{"compound": "B3CaCo4GaSr", "space_group": "C2, No. 5", "method": "SCAN+rVV10", "remark": "doubtful: it includes the strain energy of another functional's geometry", "energy of mixing ΔE_mix (reference states: SrCaCo4Ga4 and SrCaCo4B4, both in space group F222) [meV atom⁻¹]": 60.48}